[r2SCAN meta-GGA] ErP (Fm-3m), dilute Mn solute (remark: it replaces Er; 4f moments left out): dissolution energy at saturation = 1.47 eV, solute-induced volume change = -7.2 Å³ per solute atom, magnetic moment of the solute atom = 4.2 μB
[r2SCAN meta-GGA] HfNi₄P₂ (P4₂/mnm, #136), isolated Cu solute atom (remark: it replaces Ni): dissolution energy at saturation = 0.25 eV, solute-induced volume change = 1.7 Å³ per solute atom
[r2SCAN meta-GGA] CrNb₄S₈ (P6₃/mmc, #194), isolated Al solute atom (remark: it replaces Cr): dissolution energy at saturation = 0.01 eV, solute-induced volume change = 0.7 Å³ per solute atom
[r2SCAN meta-GGA] CaF2-type NiSi₂, isolated Mo solute atom (remark: it replaces Ni): dissolution energy at saturation = 1.85 eV, solute-induced volume change = 8.3 Å³ per solute atom
[r2SCAN meta-GGA] δ-WN (P-6m2), dilute Ni solute (remark: it replaces W): dissolution energy at saturation = -1.05 eV, solute-induced volume change = -1.7 Å³ per solute atom
[r2SCAN meta-GGA] CrB₄ (Pnnm, #58), dilute Ca_Cr: dissolution energy at saturation = 9.98 eV, solute-induced volume change = 13.9 Å³ per solute atom
[r2SCAN meta-GGA] Zr₃Ti₂Ga₃ (P6₃/mcm, #193), isolated Mn solute atom (remark: it replaces Ga): dissolution energy at saturation = 0.35 eV, solute-induced volume change = -0.6 Å³ per solute atom, magnetic moment of the solute atom = -3.3 μB
[r2SCAN meta-GGA] α-Co₂Si, isolated Sb solute atom (remark: it replaces Si): dissolution energy at saturation = 1.59 eV, solute-induced volume change = 9.4 Å³ per solute atom
[r2SCAN meta-GGA] rock-salt ZrC, isolated S solute atom (remark: it replaces C): dissolution energy at saturation = 0.76 eV, solute-induced volume change = 9.6 Å³ per solute atom
[r2SCAN meta-GGA] BaRu₂Ge₂ (Fddd, #70), isolated As solute atom (remark: it replaces Ge): dissolution energy at saturation = 0.00 eV, solute-induced volume change = -1.1 Å³ per solute atom
[r2SCAN meta-GGA] NbS (P-6m2), dilute Ni solute (remark: it replaces S): dissolution energy at saturation = -0.30 eV, solute-induced volume change = -1.0 Å³ per solute atom
[r2SCAN meta-GGA] Mo2Ga2C (P63/mmc), dilute Zr solute (remark: it replaces Mo): dissolution energy at saturation = 0.84 eV, solute-induced volume change = 3.3 Å³ per solute atom